Simulation summary

| crystal | case | theory | remark | Be 1s E_B(defective) − E_B(pristine) in the initial-state picture for an atom 2.3 Å from the defect centre [eV] | Be 1s binding-energy shift from the defect-free crystal in the initial-state approximation (average of 2 atoms 2.4 Å from the defect center) [eV] | Be 1s BE shift vs. the defect-free crystal in the initial-state approximation (single atom 3.1 Å from the defect centre, 3rd highest in value of 3 environments at this distance) [eV] | Be 1s binding-energy shift from the defect-free crystal in the initial-state approximation (average of 2 atoms 3.1 Å from the defect center, 2nd highest shift of 3 distinct groups at that distance) [eV] | Be 1s binding energy shift from the defect-free crystal in the initial-state approximation, for one atom 3.1 Å from the defect centre (highest value of 3 site types at this distance) [eV] | Be 1s E_B(defective) − E_B(pristine) in the initial-state picture for an atom 5.3 Å from the defect centre [eV] |
|---|---|---|---|---|---|---|---|---|---|
| wurtzite beryllium oxide | F_O-B_Be associate, charge 0 | r2SCAN | such values missed their lab check, which had only other elements | 0.58 | 0.56 | -0.76 | 0.09 | 0.18 | -0.47 |